Computed values

In₃Al₈BiSb₁₂ (P1, triclinic)
functional: HSEsol
calculated electronic band gap: 0.7 eV

Pb₂Bi₂S₅ (Pnma, orthorhombic)
functional: HSE06
calculated electronic band gap: 1.8 eV

Sc₃Ge₆N₁₁ (P4bm, tetragonal)
functional: HSE06
calculated electronic band gap: 3.7 eV

Cu2GeTeS2 (Cc)
functional: HSE06
calculated electronic band gap: 1.4 eV

Ba7W4O19 (C2/m)
functional: r2SCAN
calculated electronic band gap: 3.2 eV

Cs₂Se₃ (Cmc2₁, orthorhombic)
functional: HSE06
calculated electronic band gap: 1.6 eV

CaZn₄O₅ (Cmc2₁, orthorhombic)
functional: r2SCAN+rVV10
calculated electronic band gap: 1.7 eV

CeNBr (P4/nmm, tetragonal)
functional: HSE06+D3
calculated electronic band gap: 2.6 eV

Cu₂ZnSiS₄ (Pc, monoclinic)
functional: HSE06
calculated electronic band gap: 3.0 eV
expt.: Cu2ZnSiS4 (orthorhombic, wurtzite-derived, Pmn21): band gap = 2.94 eV

V₃MoO₆ (R3, rhombohedral)
functional: HSE06
calculated electronic band gap: 1.8 eV

GeSbSe (C2/m, monoclinic)
functional: G0W0 with spin-orbit coupling
calculated electronic band gap: 0.7 eV

Ba₃In₂O₅Cl₂ (I4/mmm, tetragonal)
functional: HSE06
calculated electronic band gap: 3.0 eV

KAgCO₃ (Ibca, orthorhombic)
functional: r2SCAN
calculated electronic band gap: 2.7 eV

Cs₄Sc₃InP₈S₂₈ (C2, monoclinic)
functional: HSEsol
calculated electronic band gap: 3.2 eV

Ca₄Mg₃Al₅ (P6₃/mmc, hexagonal)
functional: r2SCAN+rVV10
calculated electronic band gap: 0.0 eV

As₂TeSe₆ (C2/m, monoclinic)
functional: HSE06
calculated electronic band gap: 0.0 eV

Ag12Zn12In11NbSe36 (Cm)
functional: HSE06
calculated electronic band gap: 0.7 eV

Gd₂OSe₂ (Pnma, orthorhombic)
functional: HSE06
calculated electronic band gap: 2.5 eV

K₁₆Na₁₆(TeSeO₂)(TeO₃)₁₅ (P1, triclinic)
functional: HSE06
calculated electronic band gap: 4.3 eV

Sr₂AsBr (R-3m, rhombohedral)
functional: r2SCANh
calculated electronic band gap: 2.3 eV

Mg₇In₈SnSe₁₆S₄ (P3m1, trigonal)
functional: HSE06+D3
calculated electronic band gap: 0.3 eV

Cs₂PbBr₆ (Fm-3m, cubic)
functional: r2SCAN+rVV10
calculated electronic band gap: 0.5 eV

SrMnZr₇O₁₆ (P1, triclinic)
functional: r2SCAN0
calculated electronic band gap: 6.2 eV

Y₁₁PtF₃₆ (P1, triclinic)
functional: HSE06
calculated electronic band gap: 3.4 eV